Computed values

Q: What does r2SCAN+rVV10 give for the etch step HBr(g) → Br (on 3 Mo) + H (on 3 Mo) (HBr breaking its H-Br bond) on clean Mo(110) surface (cell area 1.12 nm²) (remark: not checked against measurements)?
A: The reaction energy relative to the separated reactants is -2.90 eV.

Q: What does RPBE//rev-vdW-DF2 give for the reaction NH3* + F* → NH2* + HF* on Si-terminated NiSi2(111) (remark: not checked against measurements)?
A: The reaction energy with each species adsorbed separately is 1.22 eV.

Task: estimate the HSE06-D3(BJ)//r2SCAN+rVV10 result for the reaction MoCl5 → MoCl4(CH3)* + Cl* (in which the surface's Si-C bond parts, with what it took from the surface in brackets) on amorphous SiO2 with 4.1 Si-CH3 per nm² (1.45 nm² cell) (remark: not checked against measurements; may include the release of crowding strain; one patch of a glass that a learned potential made; the slab may have a lower form).
Answer: reaction energy with the products still adsorbed, referenced to the separated reactants -0.69 eV

Task: estimate the r2SCAN+rVV10 result for the reaction O-H* + Si3H8 → O-SiH2(SiH3)* + SiH4 on amorphous Al2O3 with 7.2 OH per nm² (1.11 nm² cell) (remark: not checked against measurements; one patch of a glass that a learned potential made; other bonds change too; the slab has a lower form).
Answer: reaction energy with the products still adsorbed, referenced to the separated reactants -1.67 eV, overall reaction energy, separated reactants to separated products -1.34 eV and energy required to desorb the gaseous product 0.33 eV

Q: What does r2SCAN+rVV10//rev-vdW-DF2 give for the surface reaction CHCCHC_ads → CCHCC_ads + H_ads on IrAl(110), Al/Ir termination (remark: not checked against measurements)?
A: The reaction energy with each species adsorbed separately is 0.39 eV.

Q: What does rev-vdW-DF2//r2SCAN+rVV10 give for the reaction W(CO)6 → W(CO)5* + CO on amorphous Si3N4 with 4.3 NH2 and 4.3 NH per nm² (1.16 nm² cell) (remark: not checked against measurements; its edge-sharing tetrahedra may be unusually reactive; one patch of a glass that a learned potential made; the slab has a lower form)?
A: The reaction energy with the products still adsorbed, referenced to the separated reactants is -0.18 eV, the overall reaction energy, separated reactants to separated products is 0.12 eV and the energy required to desorb the gaseous product is 0.30 eV.

Q: What does optB88-vdW//rev-vdW-DF2 give for the reaction Ru(dmbd)(CO)* → Ru(dmbd)* + CO* on Al-terminated RuAl(100) (dmbd: 2,3-dimethylbutadiene) (remark: this method puts whole depositions too far uphill)?
A: The reaction energy with each species adsorbed separately is 1.48 eV.

Q: What does RPBE//rev-vdW-DF2 give for the reaction cyclo[BBB]* → BBB* on Ru(10-15) (remark: not checked against measurements)?
A: The reaction energy with each species adsorbed separately is -0.73 eV.

Q: What does rev-vdW-DF2//r2SCAN+rVV10 give for the reaction RuCpEt(CO)2 → Ru(C5H5)(CO)2* + Et* (RuCpEt(CO)2 = dicarbonyl(cyclopentadienyl)(ethyl)ruthenium) on amorphous HfO2 with 6.7×10¹⁴ OH/cm² (supercell area of 1.19 nm²) (remark: not checked against measurements; one patch of a glass that a learned potential made)?
A: The reaction energy with the products still adsorbed, referenced to the separated reactants is 0.61 eV.

Q: What does RPBE//rev-vdW-DF2 give for the reaction WO(Cp)* → W(Cp)* + O* on W(110) (remark: this method puts whole depositions too far uphill)?
A: The reaction energy with each species adsorbed separately is -0.24 eV.

Q: What does rev-vdW-DF2//r2SCAN+rVV10 give for the reaction O-H* + O-Zr(NMe2)3* → (O)2Zr(NMe2)2* + HNMe2 (later ligand exchange; following O-H* + Zr(NMe2)4 → O-Zr(NMe2)3* + HNMe2; the grafted Zr is bonded to two O of the surface) on hydroxylated monoclinic ZrO2(-111), with 4.5 bridging OH per nm² (1.33 nm² cell) (remark: not checked against measurements; other bonds change too)?
A: The reaction energy with products at infinite separation is 1.33 eV and the energy of desorption of the gaseous product is 0.85 eV.

Q: What does rev-vdW-DF2 give for the reaction SiH3Cl* → SiH3* + Cl* on Ni-terminated δ-Ni2Si(100) (axes b < a < c) (remark: not checked against measurements)?
A: The reaction energy with each species adsorbed separately is -0.56 eV.

Task: estimate the optB88-vdW//rev-vdW-DF2 result for decomposition of surface-bound SiF to F* and Si* on Si-terminated TaSi2 (10-12) (remark: not checked against measurements).
Answer: reaction energy with each species adsorbed separately 0.12 eV

Task: estimate the r2SCAN+rVV10 result for the reaction H* + H* → H2(g) (recombinative desorption) at neighbouring atoms of two dimers in one row (Si-H and Si-H) on H-covered Si(001)-2×1, with one As atom as the first atom's partner in its dimer (no H on As, 2.36 nm² cell) (remark: not checked against measurements).
Answer: reaction energy with products at infinite separation 2.33 eV, ΔE_rxn (adsorbed products, before desorption) 2.29 eV and energy of desorption of the gaseous product 0.04 eV

Task: estimate the r2SCAN+rVV10 result for the reaction AsH3 → AsH2* + H* (opening one of the surface's Si-Ge bonds) on Si0.5Ge0.5(100)-(2×1), with one H on each dimer atom (1.22 nm² cell) (remark: not checked against measurements; one random arrangement of the alloy).
Answer: reaction energy with the products still adsorbed, referenced to the separated reactants -0.44 eV

Q: What does RPBE//rev-vdW-DF2 give for *CH2C + *O → *CHC + *OH on Ir(211) (remark: not checked against measurements)?
A: The reaction energy with each species adsorbed separately is -0.11 eV.

Task: estimate the optB88-vdW//rev-vdW-DF2 result for the surface reaction CH3CCHC(CH3)O_ads → CH3CCHCCH3_ads + O_ads on Al3Sc(111), Al/Sc termination (remark: not checked against measurements).
Answer: reaction energy with each species adsorbed separately -1.76 eV

Q: What does r2SCAN+rVV10 give for the reaction SiH3Cl(g) → SiH2Cl* + H* (dissociative adsorption) at two neighbouring rebonded atoms at a step's foot (bare Si and bare Si) on clean vicinal Si(001)-2×1 with rebonded SB steps (surface supercell of 4.73 nm²) (remark: not checked against measurements; a structure isn't fully relaxed; the steps were kept buckled, though a level form with spins is lower in some methods)?
A: The reaction energy from separated reactants to product is -2.49 eV.

Q: What does rev-vdW-DF2//r2SCAN+rVV10 give for the reaction [C4H10O3P]* + Mo(cht)(CO)3 → [C4H10O3P]Mo(cht)(CO)2* + CO (Mo(cht)(CO)3 = tricarbonyl(cycloheptatriene)molybdenum) at a full inhibitor layer of butylphosphonic acid (bound by BuPO3H2 → PC4H10O3* + ½ H2; 5.6 per nm²), less one molecule per cell, on pristine TiN(100) (supercell area of 1.78 nm²) (remark: not checked against measurements; a spectator ligand has slipped on or left its metal)?
A: The reaction energy with the products still adsorbed, referenced to the separated reactants is 2.97 eV and the overall reaction energy, separated reactants to separated products is 3.01 eV.

Q: What does r2SCAN+rVV10//rev-vdW-DF2 give for scission of surface-bound SiH2CH3 into surface-bound CH3 and SiH2 on Cu(111) (remark: not checked against measurements)?
A: The reaction energy with each species adsorbed separately is 0.83 eV.

Q: What does RPBE//rev-vdW-DF2 give for the reaction MoCl* → Mo* + Cl* on Si-terminated tetragonal MoSi2(112) precovered with 7.3 Si per nm² (A = 1.24 nm²) (remark: this method puts whole depositions too far uphill; the surface itself rearranges; the layer rearranges into a higher form than its reference, and a lower one may exist; the layer rearranges into a lower form than its reference; the search may have missed a lower arrangement of the layer; the products may have a lower form, or attract)?
A: The reaction energy with each species adsorbed separately is 0.01 eV.

Q: What does rev-vdW-DF2 give for *CH3C(O)NCH + *O → *CH3C(O)NC + *OH on Rh(111) (remark: not checked against measurements)?
A: The reaction energy with each species adsorbed separately is -0.05 eV.

Q: What does optB88-vdW//rev-vdW-DF2 give for H2O* + Cl* → HCl* + OH* on CoSi2(110) (Co/Si termination) (remark: not checked against measurements)?
A: The reaction energy with each species adsorbed separately is 0.29 eV.

Task: estimate the RPBE//rev-vdW-DF2 result for the elementary step AlCl₂F* → AlCl₂* + F* at the Al/Ni-terminated (110) surface of NiAl (remark: this method puts whole depositions too far uphill).
Answer: reaction energy with each species adsorbed separately 0.54 eV

Task: estimate the HSE06-D3(BJ)//r2SCAN+rVV10 result for the reaction BH3(g) → BH2* + H* (dissociative adsorption; BH2 goes to the Sb atom and H to the Si atom) at the two atoms of one dimer (bare Si and bare Sb) on bare silicon (001) wafer surface, 2×1 reconstructed (surface supercell of 2.36 nm²) (remark: not checked against measurements; other bonds change too).
Answer: reaction energy from separated reactants to product -1.48 eV

Task: estimate the RPBE//rev-vdW-DF2 result for *NH3 + *O → *NH2 + *OH on Ni(111) (remark: not checked against measurements).
Answer: reaction energy with each species adsorbed separately 0.40 eV

Q: What does RPBE//rev-vdW-DF2 give for the reaction SiFI* → SiF* + I* on Si-terminated Mo3Si(110) (remark: not checked against measurements)?
A: The reaction energy with each species adsorbed separately is -0.08 eV.

Q: What does optB88-vdW//rev-vdW-DF2 give for the surface reaction CH2* → CH* + H* on the Si-terminated PtSi(011) surface (axes b < a < c) (remark: not checked against measurements; the surface itself rearranges)?
A: The reaction energy with each species adsorbed separately is 0.41 eV.

Q: What does RPBE//rev-vdW-DF2 give for CH3C(CH3)NH* → CH3C(CH3)N* + H* on the Al-terminated Al3Ta(110) surface (remark: not checked against measurements)?
A: The reaction energy with each species adsorbed separately is -0.08 eV.

Q: What does RPBE//r2SCAN+rVV10 give for the reaction SiH2* → SiH* + H* (decomposition of an adsorbed fragment; the group's H moves to a surface Si atom that is bonded to its site) bridging neighbouring atoms of two dimers in one row (Si and Si) on otherwise clean Si(001)-2×1 with one P atom occupying the closest equivalent top site that is not bonded to the site (surface supercell of 2.36 nm²) (remark: not checked against measurements)?
A: The ΔE to the best-site product found is -0.42 eV.

Task: estimate the r2SCAN+rVV10//rev-vdW-DF2 result for the reaction cyclo[CCHCHCHCH]* → cyclo[CCCHCHCH]* + H* on Si-terminated ZrSi2(021) (axes c < a < b) (remark: not checked against measurements).
Answer: reaction energy with each species adsorbed separately -0.38 eV

Task: estimate the rev-vdW-DF2 on r2SCAN+rVV10 geometries result for the reaction Al-O + NH3 → Al-NH2 + H-O of one molecule with one Al-O bond in amorphous HfAl2O5 (mean over 3 typical bonds) (remark: the same calculation in r2SCAN+rVV10 missed its lab check on reaction energies; a learned potential made the glass; the search is unsure in glasses with a metal; at some sites the attacked bond doesn't fully break).
Answer: product-state energy with the free molecule plus empty glass as the zero of energy (negative = more stable) 1.90 eV